Calculated properties

Task: estimate the r2SCAN + SOC result for AlSiTe<sub>3</sub> in P-31m (remark: The undoped crystal's own electrons and holes change the coefficient by 10 μV/K or more up to 10¹⁸ per cm³ at 900 K, and the second set's often at heavier doping and lower temperature too. Those values hang on the gap, and on giving electrons and holes the same relaxation time. r2SCAN usually makes a gap too narrow. HSE06 gives these bands a gap of 1.47 eV).
Answer: σ/τ at zero doping and T = 600 K 5.2e-05 ×10¹⁸ per Ω m s and σ/τ at zero doping and T = 900 K 0.0062 ×10¹⁸ per Ω m s

Task: estimate the HSE06 + SOC result for BiCuSCl<sub>2</sub> in Cmcm.
Answer: ratio of a-axis electrical conductivity to relaxation time at 600 K without doping 9.7e-05 ×10¹⁸ per Ω m s, ratio of a-axis electrical conductivity to relaxation time at 900 K without doping 0.010 ×10¹⁸ per Ω m s, intrinsic σ/τ along b at 600 K 2e-05 ×10¹⁸ per Ω m s, intrinsic σ/τ along b at 900 K 0.0019 ×10¹⁸ per Ω m s, intrinsic c-axis conductivity per unit relaxation time (σ<sub>c</sub>/τ) at T = 600 K 4.5e-05 ×10¹⁸ per Ω m s and intrinsic c-axis conductivity per unit relaxation time (σ<sub>c</sub>/τ) at T = 900 K 0.0047 ×10¹⁸ per Ω m s